DFT results

When SrZrO2Te [P4mm, #99] is calculated with TASK (remark: doubtful), the directionally averaged hole effective mass (harmonic mean) is 0.822 m0.

When ordered Sr0.25Ca0.75S [Cmmm, #65] is calculated with WC, the directionally averaged hole effective mass (harmonic mean) is 0.489 m0.